First-principles data

Fe2Co3Pd3 (P4mm, tetragonal) was studied in PET-OMat-S (machine-learned potential) (remark: without LO-TO splitting), where its maximum zone-center phonon frequency (no LO-TO splitting) equals 242 cm⁻¹.

Within SevenNet-0 (machine-learned potential), Sn2HfRuO6 (C2/m) (remark: without LO-TO splitting) is found to have a maximum zone-center phonon frequency (no LO-TO splitting) of 715 cm⁻¹.